Calculated properties

Q: What does DFT (r2SCAN) give for ScPt<sub>5</sub>Si (scandium platinum silicide) (#123)?
A: The density is 15.90 g/cm³, the energy above competing phases is -26 meV/atom, the cohesive energy is 6.30 eV/atom and the states at Fermi level is 0.31 per eV per atom.

Task: estimate the DFT (r2SCAN) result for Ni<sub>7</sub>Cu<sub>4</sub>Sn<sub>3</sub>Sb<sub>5</sub> (nickel copper tin antimonide) (#38).
Answer: density 8.82 g/cm³, energy above competing phases 96 meV/atom, cohesive energy 3.81 eV/atom and states at Fermi level 0.45 per eV per atom

Q: What does DFT (r2SCAN) give for VBO<sub>4</sub> (#82)?
A: The density is 2.49 g/cm³, the energy above competing phases is 17 meV/atom and the cohesive energy is 6.19 eV/atom.

Task: estimate the DFT (r2SCAN) result for Zr<sub>9</sub>C<sub>2</sub>N<sub>4</sub> (#165).
Answer: density 6.75 g/cm³, energy above competing phases 103 meV/atom, cohesive energy 7.00 eV/atom and states at Fermi level 0.72 per eV per atom

Q: What does DFT (r2SCAN) give for Nb<sub>15</sub>VMn<sub>15</sub>Be intermetallic (#160)?
A: The density is 8.42 g/cm³, the energy above competing phases is 81 meV/atom, the cohesive energy is 4.75 eV/atom and the states at Fermi level is 0.40 per eV per atom.

Task: estimate the DFT (r2SCAN) result for Ca<sub>5</sub>Lu<sub>4</sub>Ge<sub>10</sub> (calcium lutetium germanide) (#65).
Answer: density 6.29 g/cm³, energy above competing phases 41 meV/atom, cohesive energy 4.24 eV/atom and states at Fermi level 0.31 per eV per atom

Task: estimate the DFT (r2SCAN) result for La<sub>3</sub>RuIr<sub>2</sub>In<sub>3</sub> intermetallic (#189).
Answer: density 9.91 g/cm³, cohesive energy 5.05 eV/atom and states at Fermi level 0.814 per eV per atom

Task: estimate the DFT (r2SCAN) result for Mn<sub>5</sub>Bi intermetallic (#129).
Answer: density 6.79 g/cm³, energy above competing phases 91 meV/atom, cohesive energy 3.00 eV/atom and states at Fermi level 0.60 per eV per atom

Task: estimate the r2SCAN+U+rVV10 result for VS2 (P1).
Answer: density 3.41 g/cm³ and states at Fermi level 0.14 per eV per atom

Task: estimate the DFT (r2SCAN) result for HP2O3 (P-1) (no spin).
Answer: density 1.77 g/cm³ and cohesive energy 4.46 eV/atom

Q: What does DFT (r2SCAN) give for TlPaO3 (Pm-3m)?
A: The density is 9.57 g/cm³, the energy above competing phases is -44 meV/atom and the cohesive energy is 6.34 eV/atom.

Q: What does r2SCAN+rVV10 give for ordered BeTe<sub>0.5</sub>Se<sub>0.5</sub> (#26)?
A: The density is 4.74 g/cm³, the energy above competing phases is 38 meV/atom and the cohesive energy is 3.91 eV/atom.

Task: estimate the DFT (r2SCAN) result for Pt8Ag14F (P3m1).
Answer: density 13.97 g/cm³, energy above competing phases 14 meV/atom, cohesive energy 3.92 eV/atom and states at Fermi level 0.34 per eV per atom

Experiment gives UO3 (Pm-3m) a density of 6.67 g/cm³ (δ, X-ray).
Task: estimate the DFT (r2SCAN) result for uranium trioxide (#221).
Answer: density 6.69 g/cm³ and cohesive energy 6.72 eV/atom

Task: estimate the r2SCAN+D4 result for Y<sub>8</sub>Rh<sub>5</sub>O<sub>8</sub>(OH)<sub>4</sub>Se<sub>4</sub>S<sub>4</sub> (#10).
Answer: density 5.79 g/cm³, energy above competing phases 81 meV/atom and states at Fermi level 0.09 per eV per atom

Q: What does DFT (r2SCAN) give for YHfB<sub>3</sub>Sb (#187)?
A: The density is 7.68 g/cm³, the energy above competing phases is 283 meV/atom, the cohesive energy is 6.01 eV/atom and the states at Fermi level is 0.42 per eV per atom.